{"formula": "Ga2O3", "sg": "R-3c", "case": "corundum-type structure, in shear on (0001) along [2-1-10], other stresses relaxed", "xc": "r²SCAN", "Ga-O bond length (most elongated bond of this type) under a shear strain of 14% [angstrom]": 2.351, "Ga-O bond length (most elongated bond of this type) under a shear strain of 15.1% [angstrom]": 2.360, "Ga-O bond length (most elongated bond of this type) under a shear strain of 15.8% [angstrom]": 2.353, "Ga-O bond length (most elongated bond of this type) under a shear strain of 16.2% [angstrom]": 2.347, "Ga-O bond length (most elongated bond of this type) under a shear strain of 16.6% [angstrom]": 2.339, "Ga-O bond length (most elongated bond of this type) under a shear strain of 17.5% [angstrom]": 2.159}